Computed values

compound & symmetry & system & theory & remark & result & experimental value \\
\hline
BaMgCu$_2$ & P6$_3$/mmc & (11-20)-oriented surface, 9.0 Å thin film & optB88-vdW & - & DOS within ~0.2 eV of E$_F$ 0.561 states/eV per atom & - \\
Mg$_2$CdHgSe$_4$ & P3m1 & Li-for-Cd substitution (LiCd), 1 of 4 replaced & r²SCAN & - & substitution energy E$_{sub}$ 0.1 eV & - \\
Cu$_2$SiS$_3$ & Cmc2$_1$ & (110)-oriented surface, 16.3 Å thin film & r2SCAN+D4 & - & E$_{vac}$ − E$_{CBM}$ 3.9 eV & - \\
BeHg$_3$S$_4$ & I-42m & (100)-oriented surface, 8.4 Å thin film & HSE06 & - & ionization energy 6.9 eV & - \\
Y$_3$NiCu$_2$Al$_3$ & P31m & neutral Cu antisite on the Y site (CuY), 27-atom supercell & HISS & - & DOS within ~0.4 eV of E$_F$ 0.518 states/eV per atom & - \\
CaCrF$_5$ & C2/c & - & r²SCAN & - & maximum local spin moment 2.840 μ_B & - \\
Ba$_3$Be$_3$AsP$_2$H$_3$ & R3 & - & PBEsol & - & electron effective mass m* 1.67 m_e & - \\
Fe$_{13}$SnGe$_2$ & P4/mmm & - & PBEsol & - & formation enthalpy -0.1 eV/atom & - \\
Ba$_2$Ag$_4$Ga$_3$Al & C222 & neutral Ag vacancy (VAg) (site 1 of 3), 30-atom supercell, referenced to the pure elements & vdW-DF3-opt2 & doubtful: it includes the strain energy of another functional's geometry & E$_{form}$ 0.8 eV & - \\
SrIn$_2$P$_2$ & R-3m & (11-20)-oriented surface, 6.1 Å thin film & r²SCAN & - & ionization energy 3.7 eV & - \\
BeSnPAs & Cc & Al substituting for Be, 1 in 8 & HSE06 & - & calculated maximum gap around the Fermi energy 1.314 eV; calculated energy gap between occupied and unoccupied states 0.000 eV & - \\
D024 ZrPt3 & P63/mmc & (0001) surface, 16.2 Å film & PBEsol & - & DOS within ~0.2 eV of E$_F$ 0.408 states/eV per atom & - \\
NbPt3 & - & (100) film, about 9 Å thick, with Ni for the outermost Pt & WC & - & workfunction 4.1 eV & - \\
MoTe$_2$ & P-6m2 & nanosheet, number of layers: 1 & LDA & - & ionization energy 5.2 eV & MoTe2 (P63/mmc): ionisation energy 4.9 eV ((0001) face, photoemission) \\
Ti$_6$Ga$_2$As & P-62m & - & MACE-MPA-0 (machine-learned potential) & - & C$_{44}$ 74.91 GPa; Poisson's ratio (Hill) 0.308 & - \\
ZrTi2VN4 & R-3m & (11-20) surface, 7.5 Å film & r²SCAN & - & DOS within ~0.2 eV of E$_F$ 0.564 states/eV per atom & - \\
Chevrel-phase Mo$_6$TlS$_8$ & - & Cl-for-S substitution (ClS) (3-fold site), 1 of 16 replaced & PET-OMAD-S (machine-learned potential) & - & substitution energy E$_{sub}$ -0.3 eV & - \\
MgZn$_2$NiO$_4$ & Cmmm & - & rigid-ion Morse (force field) & - & cell volume per atom 9 A^3/atom & - \\
SrCaGaSi & Amm2 & neutral Sr vacancy (VSr), 28-atom supercell, referenced to the pure elements & HSE06 & doubtful: it includes the strain energy of another functional's geometry & E$_{form}$ 2.8 eV & - \\
Ba$_2$AuP & R-3m & (11-20)-oriented surface, 4.6 Å thin film & WC & - & calculated bandgap energy 1.1 eV & - \\
AuCoS$_2$ & R-3m & (11-20)-oriented surface, 10.0 Å thin film & HSE06 & - & ionization energy 6.1 eV & - \\
Ba2Zr2O5 & P4/mmm & Ca substituting for Ba (8-fold site), 1 in 8 & r2SCAN+SOC & doubtful: the k-points may have missed a band edge, or a crossing of bands & calculated energy gap between occupied and unoccupied states 0.066 eV & - \\
La$_4$SnSb$_2$ & I-42d & Ga-for-Sn substitution (GaSn), 1 of 4 replaced & HSE06 & - & substitution energy E$_{sub}$ 0.8 eV & - \\
MgHg$_2$STe$_2$ & Cm & Se-for-Te substitution (SeTe) (next to 3 Hg and 1 Mg), 1 of 12 replaced & MACE-MPA-0 (machine-learned potential) & - & substitution energy E$_{sub}$ -0.2 eV & - \\
Pt$_3$Se$_4$Te$_2$ & R3 & S-for-Te substitution (STe) (site 2 of 2), 1 of 8 replaced & r2SCAN+D3(BJ) & - & substitution energy E$_{sub}$ 0.0 eV & - \\
Cu$_2$Al$_3$ & P-3m1 & Li-for-Al substitution (LiAl) (6-fold site), 1 of 18 replaced & r²SCAN & - & cell parameter a 4.119 Å; unit cell dimension c 4.928 Å; doped-site bond distance d$_{avg}$, averaged over the 6 nearest neighbours 2.509 Å; atomic volume change ΔΩ/Ω$_0$ -0.371 % & - \\
Ti$_2$CuH$_2$ & I4/mmm & (100)-oriented surface, 6.2 Å thin film & r2SCAN+rVV10 & - & calculated bandgap energy 0.0 eV & - \\
Co$_2$Pd & I4/mmm & Cu-for-Pd substitution (CuPd), 20% Cu doping & WC & - & DOS within ~0.4 eV of E$_F$ 0.986 states/eV per atom; electron spin polarization in an energy window around E$_F$ -57.95 %; total spin magnetic moment of the cell 17.97 μ_B; maximum local spin moment 1.735 μ_B & - \\
alpha-SnO & - & Te-for-Sn substitution (TeSn), 1 of 16 replaced & rVV10 & - & DOS within ~0.4 eV of E$_F$ 0.070 states/eV per atom & - \\
Cs$_2$ThCl$_6$ & Fm-3m & (111)-oriented surface, 18.5 Å thin film & r²SCAN & - & ionization energy 7.4 eV & - \\
Cs$_2$AgCl & Cmcm & (001)-oriented surface, 14.6 Å thin film & HISS & - & ionization energy 1.8 eV & - \\
Heusler Co$_2$MnGa & Fm-3m & Ni-for-Ga substitution (NiGa), 25% Ni doping & HSE06 & - & DOS within ~0.4 eV of E$_F$ 0.295 states/eV per atom; electron spin polarization in an energy window around E$_F$ -17.06 %; total spin magnetic moment of the cell 30.39 μ_B; maximum local spin moment 3.958 μ_B & - \\